Computed values

Formula & Space group & Method & Density of states within about 0.4 eV of the Fermi level [states/eV per atom] & Spin polarisation near the Fermi level [%] & Largest spin moment on one atom [μB] \\
\hline
Ag2MnSbSe4 & Pmn21 & GGA-PBEsol & 0.306 & 77.09 & 3.617 \\